rev-vdW-DF2 run on ReS2Se2Sn (#164) finished: V/N = 22 Å³ per atom
DFT-PBEsol run on BiN2U2 (#139), (001)-plane biaxial strain: +1.6% finished: magnetization M = 0.6 μB per atom
hybrid DFT (HSE06) run on CoFe3MnPd (#156) (remark: doubtful: it includes the strain energy of another functional's geometry) finished: formation enthalpy = 0.0 eV/atom
hybrid DFT (HSE06) run on ordered Mg0.75Hg0.25Se0.5Te0.5 (#38) finished: formation enthalpy = -1.0 eV/atom
HSE06+D3 run on CS2 (P42/mnm), +0.75% biaxial strain in the (001) plane finished: softest optical mode frequency at q = 0 (negative if unstable) = 36.77 cm⁻¹
hybrid DFT (HSE06) run on Mo3NP (#63) finished: computed E_g = 0.0 eV
DFT (r2SCAN) run on cubic PbVO3 (Pm-3m), on the lattice of BaVO3 finished: average DOS within approximately ±0.2 eV of the Fermi level = 0.339 states/eV per atom, near-E_F spin polarization = 99.99 %, largest local spin magnetic moment μ_spin = 1.092 Bohr magnetons
DFT (r2SCAN) run on Hg2MgPbTe4 (#121) (remark: without LO-TO splitting) finished: highest Γ-point phonon frequency = 244 cm⁻¹
rev-vdW-DF2 run on F4In2Pb (#139) finished: computed smallest valence-to-conduction band gap at the same k-point = 2.253 eV
GFN1-xTB (tight binding) run on Mo2PtSe8V (#10), at 2 GPa (remark: doubtful: it relaxed to a cell whose proportions differ from the given one's by over 8%) finished: V/N = 19 Å³ per atom
hybrid DFT (HSE06) run on Pb7S5Se2 (#12), (001)-plane biaxial strain: +3% finished: a = 19.13 Å, cell length b = 4.390 Å, length of lattice vector c = 10.21 Å, mass per unit volume = 7.411 g cm⁻³, mean nearest-neighbour distance = 3.026 Å, minimum first-shell distance around S = 3.008 Å
SevenNet-0 (machine-learned potential) run on CuLi2InF6 (R3) finished: Hill-averaged shear modulus G_H = 13.54 GPa, aggregate Young's modulus Y (VRH) = 37.04 GPa, stiffness matrix element C11 = 81.34 GPa, stiffness matrix element C12 = 44.69 GPa, stiffness matrix element C13 = 28.19 GPa, stiffness matrix element C33 = 65.08 GPa
GW (G₀W₀@r²SCAN) run on Sr2Nb2O7 (Cmc21) finished: computed E_g = 4.4 eV [measured: band gap = 3.9 eV (layered perovskite)]
TPSS run on alpha-O3W (#129), strained +2.25% in shear between [001] and [100] finished: strain energy per atom = 1.336 meV per atom, shear stress τ = 1.335 GPa
rVV10 run on AgCuO4Te (#82) finished: stiffness matrix element C44 = 4.27 GPa, Poisson's ratio (Hill) = 0.414, polycrystalline longitudinal sound velocity = 3.217 km/s, polycrystalline transverse sound velocity = 1.233 km/s, elastic Debye temperature θ_D = 167.3 K
DFT-PBEsol run on CoPtFe6 (P-6m2) (remark: not the ground state) finished: magnetization M = 2.2 μB per atom
MACE-MPA-0 (machine-learned potential) run on CuIn2Yb (#63) finished: bulk modulus B = 53 GPa
DFT-PBEsol run on F5NiRb2 (#123), ferromagnetic finished: average DOS within approximately ±0.4 eV of the Fermi level = 0.246 states/eV per atom, near-E_F spin polarization = 9.77 %, largest local spin magnetic moment μ_spin = 0.092 Bohr magnetons
AM05 run on GePdZr (#62) finished: V/N = 17 Å³ per atom
PBEsol+DMFT run on Fe5NiPt4 (#123), -1.5% [001] uniaxial strain finished: highest long-lived on-site d-electron moment in the paramagnetic (PM) phase = 2.495 Bohr magnetons, largest instantaneous d-shell magnetic moment = 2.760 Bohr magnetons
HSEsol run on ordered AgInS0.5Te1.5 (#5), at 6 GPa finished: computed E_g = 1.3 eV
PBE+U run on Ba5Cr2O14V3 (#1) finished: magnetization M = 0.2 μB per atom
DFT-PBEsol run on Au5K7O16Sb4 (#3) finished: direction-averaged hole mass m_h (harmonic mean) = 2.253 m₀
DFT (r2SCAN) run on CaIn2Sb (#123), in the CaIn2Bi lattice finished: bulk modulus B = 32 GPa
hybrid DFT (HSE06) run on Mg3BeN2O (P4/mmm) (remark: doubtful) finished: direction-averaged hole mass m_h (harmonic mean) = 1.127 m₀
HSE06+D3 run on C6HBr2N3O6 (C2), at 1.5 GPa (remark: doubtful) finished: direction-averaged hole mass m_h (harmonic mean) = 2.681 m₀
DFT (r2SCAN) run on F2MoOTl (#74), C2/m-ordered (remark: doubtful: it includes the strain energy of another functional's geometry) finished: ΔE vs. P4/mmm order = -36.86 meV per atom
DFT-PBEsol run on tetragonal double perovskite O6Sr2WZn finished: absorption edge at α = 10 μm⁻¹ = 3.306 eV, R(589 nm) = 18.06 %, index of refraction at 589 nm = 2.478, extinction coefficient k at 589 nm = 0.000, index of refraction at 193 nm = 2.189, extinction coefficient k at 193 nm = 0.606
SCAN run on FeB-type BMn finished: computed E_g = 0.0 eV [measured: band gap = 0 eV (a metal, no gap)]
PBEsol+DMFT run on CaCrO3 (#221) (remark: not the ground state) finished: computed E_g = 0.0 eV
OFR2 run on CoGa5Lu (#123), +1.6% [110] uniaxial strain finished: average DOS within approximately ±0.2 eV of the Fermi level = 0.279 states/eV per atom
hybrid DFT (HSE06) run on Hf2Nb3Te4 (Cm) finished: average DOS within approximately ±0.2 eV of the Fermi level = 0.344 states/eV per atom